Calculated properties

| Compound | Space group | Case | Theory | Remark | ΔE_f [eV] |
|---|---|---|---|---|---|
| tetragonal FeRhNi2 intermetallic | P4/mmm | point defect Rh_{Fe}[0], 32-atom supercell, elemental reference states | DFT-r2SCAN | - | 0.83 |
| Mg2La3Al7 | R-3m | neutral Mg vacancy, 48-atom cell, from the pure elements | r2SCAN+SOC | doubtful: it includes the strain energy of another functional's geometry | 0.72 |
| tetragonal RhCo2Pt intermetallic | P4/mmm | point defect V_{Rh}[0], 32-atom supercell, elemental reference states | DFT-r2SCAN | - | 1.73 |
| trigonal MgHgZn2Te4 (magnesium mercury zinc telluride) | P3m1 | point defect V_{Te}[0] (next to 3 Hg and 1 Zn), 32-atom supercell, elemental reference states | DFT-HSE06 | doubtful: it includes the strain energy of another functional's geometry | 2.13 |
| orthorhombic ZnGaNO | Pmc2_1 | point defect Ga_{Zn}[0], 32-atom supercell, elemental reference states | DFT-HSE06 | doubtful: it includes the strain energy of another functional's geometry | 0.87 |
| rhombohedral YScN2 (yttrium scandium nitride) | R-3m | point defect V_{N}[0], 28-atom supercell, elemental reference states | DFT-r2SCAN | - | 3.78 |
| tetragonal CaCuPtGe2 (calcium copper platinum germanide) | I-4m2 | point defect Pt_{Ge}[0], 25-atom supercell, elemental reference states | DFT-HSE06 | doubtful: it includes the strain energy of another functional's geometry | 0.02 |
| tetragonal SrNiGa3 intermetallic | I4mm | point defect B_{i}[0], 25-atom supercell, elemental reference states | WC | doubtful: it includes the strain energy of another functional's geometry | 1.19 |
| orthorhombic ordered Ga0.75Al0.25P | I2_12_12_1 | point defect Ga_{Al}[0], 32-atom supercell, elemental reference states | r2SCAN+D3(BJ) | doubtful: it includes the strain energy of another functional's geometry | 0.40 |
| monoclinic Sc3Zr intermetallic | C2/m | point defect N_{i}[0], supercell size: 32 atoms, chemical potential limit: Sc-rich | OFR2 | doubtful: it includes the strain energy of another functional's geometry | -3.95 |
| Zr4GaC3 | P63/mmc | neutral C vacancy (site 1 of 2), 48-atom cell, from the pure elements | DFT-r2SCAN | - | 2.04 |
| Hf4Zr4CN7 | Cm | neutral Zr vacancy (site 2 of 4), 48-atom cell, from the pure elements | DFT-r2SCAN | - | 2.47 |
| rhombohedral Ca2Ir3O8 (calcium iridium oxide) | R-3m | point defect V_{Ir}[0], 26-atom supercell, elemental reference states | DFT-r2SCAN | - | 3.11 |
| KAgCl3 | C2/c | neutral Ag interstitial, 30-atom cell, from the pure elements | vdW-DF | doubtful: it includes the strain energy of another functional's geometry | -0.43 |
| monoclinic Ta2InSe2S2 | Cm | point defect Se_{In}[0], 35-atom supercell, elemental reference states | DFT-r2SCAN | - | 0.56 |
| cubic BaIrP (barium iridium phosphide) | P2_13 | point defect V_{Ba}[0], 48-atom supercell, elemental reference states | DFT-PBEsol | - | 3.58 |
| ilmenite CdSnO3 | R-3 | neutral Sn-on-Cd antisite, 40-atom cell, from the pure elements | r2SCAN+D3(BJ) | - | 1.04 |
| monoclinic Hf3TiS2Se6 | C2/m | point defect Se_{S}[0], 36-atom supercell, elemental reference states | r2SCAN+rVV10 | doubtful: it includes the strain energy of another functional's geometry | 0.48 |
| monoclinic HfPt4S4Se6 | C2/m | point defect V_{Se}[0] (site 1 of 3), 30-atom supercell, elemental reference states | rVV10 | - | 1.91 |
| rhombohedral In2Al3PAs4 | R3m | point defect V_{Al}[0] (next to 3 As and 1 P), 40-atom supercell, elemental reference states | MACE-MPA-0 (machine-learned potential) | - | 3.21 |
| Sc3ZnN | Imma | neutral Sc vacancy (13-fold site), 30-atom cell, from the pure elements | r2SCAN+D3(BJ) | doubtful: it includes the strain energy of another functional's geometry | 3.35 |
| Ca4Bi2O | I4/mmm | neutral Ca vacancy (14-fold site), 35-atom cell, from the pure elements | rMS-RPBEl | doubtful: it includes the strain energy of another functional's geometry | 3.01 |
| Nb2MoN3 | P-6m2 | neutral Mo-on-Nb antisite (site 2 of 3), 48-atom cell, from the pure elements | DFT-PBEsol | - | 1.88 |
| tetragonal TaSn2 intermetallic | I4/mcm | point defect Ta_{Sn}[0], supercell size: 24 atoms, chemical potential limit: Sn-rich | DFT-r2SCAN | - | 0.90 |
| hexagonal Ta3V2N5 (tantalum vanadium nitride) | P-6m2 | point defect Vac_{N}[0] (site 3 of 3), 40-atom supercell, elemental reference states | PET-OMat-S (machine-learned potential) | - | 3.92 |
| Sc6Sb5Se | C2/m | neutral Sb vacancy (site 1 of 3), 36-atom cell, from the pure elements | MACE-MPA-0 (machine-learned potential) | - | 2.76 |
| CrGa2AlO6 | R3 | neutral Ga vacancy (site 1 of 2), 40-atom cell, from the pure elements | DFT-r2SCAN | doubtful | 5.91 |
| trigonal AcHgO6I | P312 | point defect I_{i}[0], 27-atom supercell, elemental reference states | DFT-r2SCAN | - | 3.08 |
| rhombohedral Hf6C5 (hafnium carbide) | R-3m | point defect V_{Hf}[0] (site 3 of 3), supercell size: 33 atoms, chemical potential limit: C-rich | AM05 | doubtful: it includes the strain energy of another functional's geometry | 4.36 |
| tetragonal Ca4Au3Sb (calcium gold antimonide) | I4/mmm | point defect V_{Au}[0] (14-fold site), 32-atom supercell, elemental reference states | r2SCAN+SOC | doubtful: it includes the strain energy of another functional's geometry | 0.90 |
| trigonal PtNi3Si5 (platinum nickel silicide) | P3m1 | point defect V_{Ni}[0] (next to 1 Pt and 7 Si), 36-atom supercell, elemental reference states | r2SCAN-L | doubtful: it includes the strain energy of another functional's geometry | 1.74 |
| triclinic In7P4Sb3 | P1 | point defect V_{Sb}[0] (site 1 of 3), 28-atom supercell, elemental reference states | DFT (LDA) | doubtful: it includes the strain energy of another functional's geometry | 2.30 |